Cs₂Li₂CoO₄ (No. 2) | r²SCAN+U shifted to the HSE06 gap | refractive index extrapolated to infinite wavelength 1.87 | ε_inf 3.50 | refractive index at 589 nm 1.95 | double refraction at long wavelengths 0.076 | optical birefringence at 589 nm 0.095 | Abbe number 14
AgTaSe₃ (No. 63) | r2SCAN meta-GGA | cell volume per atom 21.4 Å³ per atom
CsAuH₄ (No. 15) | r²SCAN shifted to the HSE06 gap | refractive index extrapolated to infinite wavelength 1.72 | ε_inf 2.97 | refractive index at 589 nm 1.77 | double refraction at long wavelengths 0.107 | optical birefringence at 589 nm 0.118 | Abbe number 25
C15H17NO3 (P21) | HSE06 hybrid DFT | theoretical E_gap 5.31 eV